Computed values

PBEsol run on elemental ruthenium (P6_3/mmc), randomly distributed substitutional Nb on Ru sites, concentration of 3.1 per 100 host sites finished: shortest Nb–Nb distance = 2.75 angstrom, minimum Nb–Ru nearest-neighbor distance = 2.60 angstrom, shortest Ru–Ru distance = 2.58 angstrom